formula & space group & system & method & remark & me* [m0] \\
\hline
CaAl₂ZrO₆ & #155 & fixed CaAl₂TiO₆ cell & PBE & - & 1.34 \\
Al2PAs & Cm & - & r²SCAN & doubtful & 0.32 \\
HfPt₃S₈ & #12 & - & PBEsol & - & 0.47 \\
YLuSi2O7 & C2 & -1.6% uniaxial strain along [001] & PBE & - & 0.52 \\
cesium hexafluorobismuthate & #148 & - & r²SCAN & - & 1.19 \\
H₂SeO₃ & #1 & - & GLLB-SC & - & 1.25 \\
InAlO₃ & #155 & uniaxial [0001] strain of +1.5% & r²SCAN & - & 0.29 \\
tetragonal rubidium tantalate & - & - & r2SCAN+D3(BJ)-ATM & - & 0.44 \\
BaSrScTaO6 & P4/nmm & - & PBE & - & 0.55 \\
Cu₃BrI₂ & #8 & Cm site ordering & GFN1-xTB (tight binding) & - & 0.21 \\
Al₃SbP₂ & #9 & - & LDA & doubtful & 0.32 \\
PbMgSeTe & #160 & - & PBEsol & - & 0.22 \\
cubic double perovskite strontium gallium tantalate & - & - & PBEsol & - & 1.05 \\
GeSi2O6 & C222 & -0.8% biaxial strain in the (010) plane & PBEsol+D3(BJ) & - & 0.59 \\
Y₄Ti₃SnO₁₄ & #166 & +4.5% [11̄00]/[112̄0] shear strain & PBEsol & - & 1.46 \\
ScAlBN₃ & #156 & - & rev-vdW-DF2 & - & 0.77 \\